First-principles data

Crystal; Symmetry; Case; Method; Remark; Surface energy [J/m2]
Zr2SiGe; P2_1/m; (010) surface, 5.8-Å-thick slab; r²SCAN; doubtful: it includes the strain energy of another functional's geometry; 1.7